DFT results

compound & symmetry & functional & result \\
\hline
Rh$_{6}$Y$_{2}$Si & #225 & r2SCAN meta-GGA & partial DOS of Y 4d states at E$_{F}$ per eV and Y atom 0.25; partial DOS of Rh 4d states at E$_{F}$ per eV and Rh atom 0.99; partial DOS of Si 3p states at E$_{F}$ per eV and Si atom 0.16 \\
GaPtRhLi & #216 & r2SCAN meta-GGA & partial DOS of Rh 4d states at E$_{F}$ per eV and Rh atom 0.51; partial DOS of Pt 5d states at E$_{F}$ per eV and Pt atom 0.22; partial DOS of Ga 4s states at E$_{F}$ per eV and Ga atom 0.041; partial DOS of Ga 4p states at E$_{F}$ per eV and Ga atom 0.18 \\
Ti$_{2}$P & #139 & r2SCAN meta-GGA & partial DOS of Ti 3d states at E$_{F}$ per eV and Ti atom 0.73; partial DOS of P 3p states at E$_{F}$ per eV and P atom 0.065 \\
Sc4HfZr & C2/c & r2SCAN meta-GGA & partial DOS of Sc 3d states at E$_{F}$ per eV and Sc atom 0.82; partial DOS of Hf 5d states at E$_{F}$ per eV and Hf atom 0.86; partial DOS of Zr 4d states at E$_{F}$ per eV and Zr atom 0.85 \\
ordered ScCd$_{0.2}$Zn$_{0.8}$ & #123 & r2SCAN meta-GGA & partial DOS of Sc 3d states at E$_{F}$ per eV and Sc atom 1.23; partial DOS of Cd 4d states at E$_{F}$ per eV and Cd atom 0.019; partial DOS of Zn 3d states at E$_{F}$ per eV and Zn atom 0.021 \\
Al$_{3}$Sr$_{4}$Ge & #25 & r2SCAN meta-GGA & partial DOS of Sr 4d states at E$_{F}$ per eV and Sr atom 0.54; partial DOS of Al 3p states at E$_{F}$ per eV and Al atom 0.79; partial DOS of Ge 4s states at E$_{F}$ per eV and Ge atom 0.011; partial DOS of Ge 4p states at E$_{F}$ per eV and Ge atom 0.28 \\
La$_{4}$As$_{2}$PTe & #10 & r²SCAN+rVV10 & partial DOS of Te 5p states at E$_{F}$ per eV and Te atom 0.050 \\
ThCo & Cmcm & r2SCAN meta-GGA & partial DOS of Th 6d states at E$_{F}$ per eV and Th atom 0.49; partial DOS of Th 5f states at E$_{F}$ per eV and Th atom 0.17; partial DOS of Co 3d states at E$_{F}$ per eV and Co atom 0.39 \\
Ir$_{4}$ZrSr$_{2}$Ge$_{3}$ & #115 & r2SCAN meta-GGA & partial DOS of Sr 4d states at E$_{F}$ per eV and Sr atom 0.43; partial DOS of Zr 4d states at E$_{F}$ per eV and Zr atom 0.70; partial DOS of Ir 5d states at E$_{F}$ per eV and Ir atom 0.39; partial DOS of Ge 4s states at E$_{F}$ per eV and Ge atom 0.049; partial DOS of Ge 4p states at E$_{F}$ per eV and Ge atom 0.32 \\
lead manganite & #221 & r²SCAN+U & partial DOS of Pb 6s states at E$_{F}$ per eV and Pb atom 0.29; partial DOS of Pb 6p states at E$_{F}$ per eV and Pb atom 0.017; partial DOS of Mn 3d states at E$_{F}$ per eV and Mn atom 0.37; partial DOS of O 2p states at E$_{F}$ per eV and O atom 0.31 \\
Sn$_{4}$RuNi$_{3}$La$_{2}$ & #115 & r2SCAN meta-GGA & partial DOS of La 5d states at E$_{F}$ per eV and La atom 0.66; partial DOS of La 4f states at E$_{F}$ per eV and La atom 0.070; partial DOS of Ni 3d states at E$_{F}$ per eV and Ni atom 0.45; partial DOS of Ru 4d states at E$_{F}$ per eV and Ru atom 1.02; partial DOS of Sn 5s states at E$_{F}$ per eV and Sn atom 0.025; partial DOS of Sn 5p states at E$_{F}$ per eV and Sn atom 0.30 \\
PbNa$_{4}$ & #87 & r2SCAN meta-GGA & partial DOS of Pb 6s states at E$_{F}$ per eV and Pb atom 0.014; partial DOS of Pb 6p states at E$_{F}$ per eV and Pb atom 0.74 \\
Ga$_{4}$Zr$_{3}$ & #63 & r2SCAN meta-GGA & partial DOS of Zr 4d states at E$_{F}$ per eV and Zr atom 0.86; partial DOS of Ga 4s states at E$_{F}$ per eV and Ga atom 0.016; partial DOS of Ga 4p states at E$_{F}$ per eV and Ga atom 0.16 \\
plutonium hexaboride & #221 & r2SCAN meta-GGA & partial DOS of Pu 6d states at E$_{F}$ per eV and Pu atom 0.072; partial DOS of Pu 5f states at E$_{F}$ per eV and Pu atom 2.22; partial DOS of B 2p states at E$_{F}$ per eV and B atom 0.031 \\
Co$_{2}$MgB$_{6}$ & #71 & r2SCAN meta-GGA & partial DOS of Co 3d states at E$_{F}$ per eV and Co atom 0.43; partial DOS of B 2p states at E$_{F}$ per eV and B atom 0.13 \\
PtSr$_{2}$P$_{3}$ & #69 & r2SCAN meta-GGA & partial DOS of Sr 4d states at E$_{F}$ per eV and Sr atom 0.21; partial DOS of Pt 5d states at E$_{F}$ per eV and Pt atom 0.25; partial DOS of P 3p states at E$_{F}$ per eV and P atom 0.38 \\